{"formula": "Ti3Pb", "case": "(0001) surface slab, around 10 angstroms thick, outermost lead swapped out for indium", "xc": "PBEsol", "average nearest-neighbor distance [Å]": 2.785, "thickness d from the bottommost to the topmost atom [Å]": 7.480, "distance from a substituent to the closest unsubstituted atom of the slab [Å]": 2.967}
{"formula": "InGaS2", "sg": "P3m1", "case": "atomically thin sheet, 1 ML", "xc": "PBE+D3(BJ)", "average nearest-neighbor distance [Å]": 2.448, "thickness d from the bottommost to the topmost atom [Å]": 4.951, "unit-cell edge length a [Å]": 3.725}
{"formula": "Pt3NiSi4 (010) surface", "sg": "P21/m", "case": "8.8-Å-thick slab", "xc": "r2SCAN", "average nearest-neighbor distance [Å]": 2.328, "z_max − z_min of the slab's atomic positions [Å]": 7.149, "closest atom–atom distance [Å]": 2.210}
{"formula": "CoCuAl2 (100) surface", "sg": "Pmn21", "case": "4.1-Å-thick slab", "xc": "PBEsol", "average nearest-neighbor distance [Å]": 2.387, "z_max − z_min of the slab's atomic positions [Å]": 2.508, "closest atom–atom distance [Å]": 2.365}
{"formula": "RhCo (10-10) surface", "sg": "R-3m", "case": "5.3-Å-thick slab", "xc": "PBE", "average nearest-neighbor distance [Å]": 2.497, "z_max − z_min of the slab's atomic positions [Å]": 4.491, "closest atom–atom distance [Å]": 2.432}
{"formula": "In3AsSb2 (100) surface", "sg": "Imm2", "case": "6.9-Å-thick slab", "xc": "PBE", "average nearest-neighbor distance [Å]": 2.744, "z_max − z_min of the slab's atomic positions [Å]": 5.214, "closest atom–atom distance [Å]": 2.654}
{"formula": "AlN", "sg": "F-43m", "case": "(110) surface, 4.6 Å film", "xc": "PBEsol", "average nearest-neighbor distance [Å]": 1.823, "z_max − z_min of the slab's atomic positions [Å]": 3.099, "closest atom–atom distance [Å]": 1.791}
{"formula": "HfTiGe2Si2 (100) surface", "sg": "C2", "case": "6.6-Å-thick slab", "xc": "PBE", "average nearest-neighbor distance [Å]": 2.623, "z_max − z_min of the slab's atomic positions [Å]": 4.625, "closest atom–atom distance [Å]": 2.525}
{"formula": "AgInTe2 (11-20) surface", "sg": "R3m", "case": "7.0-Å-thick slab", "xc": "PBE", "average nearest-neighbor distance [Å]": 2.762, "z_max − z_min of the slab's atomic positions [Å]": 5.335, "closest atom–atom distance [Å]": 2.721}
{"formula": "GeSc2SeTe3 (010) surface", "sg": "Imm2", "case": "8.7-Å-thick slab", "xc": "r2SCAN", "average nearest-neighbor distance [Å]": 2.696, "z_max − z_min of the slab's atomic positions [Å]": 6.373, "closest atom–atom distance [Å]": 2.535}
{"formula": "Hf2CSi (100) surface", "sg": "Pmn21", "case": "8.0-Å-thick slab", "xc": "PBEsol", "average nearest-neighbor distance [Å]": 2.259, "z_max − z_min of the slab's atomic positions [Å]": 7.357, "closest atom–atom distance [Å]": 2.071}
{"formula": "In2Ga2As3Sb (010) surface", "sg": "Cm", "case": "8.5-Å-thick slab", "xc": "PBEsol", "average nearest-neighbor distance [Å]": 2.525, "z_max − z_min of the slab's atomic positions [Å]": 7.428, "closest atom–atom distance [Å]": 2.442}
{"formula": "CoNiSi4 (101) surface", "sg": "P4/mmm", "case": "6.2-Å-thick slab", "xc": "PBE", "average nearest-neighbor distance [Å]": 2.295, "z_max − z_min of the slab's atomic positions [Å]": 4.488, "closest atom–atom distance [Å]": 2.273}
{"formula": "WMo", "sg": "Imma", "case": "(010) surface, 4.4 Å film", "xc": "PBEsol", "average nearest-neighbor distance [Å]": 2.566, "z_max − z_min of the slab's atomic positions [Å]": 2.065, "closest atom–atom distance [Å]": 2.566}
{"formula": "InGaZnO4 (11-20) surface", "sg": "R3m", "case": "5.0-Å-thick slab", "xc": "PBEsol", "average nearest-neighbor distance [Å]": 1.935, "z_max − z_min of the slab's atomic positions [Å]": 3.554, "closest atom–atom distance [Å]": 1.841}
{"formula": "alpha-quartz GeO2 (0001) surface", "case": "11.5-Å-thick slab", "xc": "PBE", "average nearest-neighbor distance [Å]": 1.771, "z_max − z_min of the slab's atomic positions [Å]": 8.913, "closest atom–atom distance [Å]": 1.764}
{"formula": "HfSSe", "sg": "Cm", "case": "atomically thin sheet, 2-layer", "xc": "PBE+D3(BJ)", "average nearest-neighbor distance [Å]": 2.573, "thickness d from the bottommost to the topmost atom [Å]": 9.248, "average interlayer distance d [Å]": 5.993}
{"formula": "MgZnF4 (100) surface", "sg": "P-421m", "case": "9.5-Å-thick slab", "xc": "PBE", "average nearest-neighbor distance [Å]": 1.986, "z_max − z_min of the slab's atomic positions [Å]": 9.200, "closest atom–atom distance [Å]": 1.936}
{"formula": "AlB2P2As (11-20) surface", "sg": "P3m1", "case": "10.0-Å-thick slab", "xc": "PBEsol", "average nearest-neighbor distance [Å]": 2.053, "z_max − z_min of the slab's atomic positions [Å]": 10.01, "closest atom–atom distance [Å]": 1.901}
{"formula": "Hf2CO", "sg": "R-3m", "case": "(10-10) surface, 5.6 Å film", "xc": "PBE", "average nearest-neighbor distance [Å]": 2.116, "z_max − z_min of the slab's atomic positions [Å]": 4.625, "closest atom–atom distance [Å]": 2.071}
{"formula": "CoNiGeSi (010) surface", "sg": "Pmc21", "case": "5.9-Å-thick slab", "xc": "PBE", "average nearest-neighbor distance [Å]": 2.268, "z_max − z_min of the slab's atomic positions [Å]": 4.556, "closest atom–atom distance [Å]": 2.231}
{"formula": "RuRh2Co2 (110) surface", "sg": "I4/mmm", "case": "5.6-Å-thick slab", "xc": "PBEsol", "average nearest-neighbor distance [Å]": 2.457, "z_max − z_min of the slab's atomic positions [Å]": 3.710, "closest atom–atom distance [Å]": 2.300}
{"formula": "BaCaSi4 (110) surface", "sg": "C2221", "case": "19.5-Å-thick slab", "xc": "PBEsol", "average nearest-neighbor distance [Å]": 2.630, "z_max − z_min of the slab's atomic positions [Å]": 17.93, "closest atom–atom distance [Å]": 2.333}
{"formula": "NbSi3C4", "sg": "R3m", "case": "(11-20) surface, 6.3 Å film", "xc": "r2SCAN", "average nearest-neighbor distance [Å]": 1.841, "z_max − z_min of the slab's atomic positions [Å]": 4.877, "closest atom–atom distance [Å]": 1.777}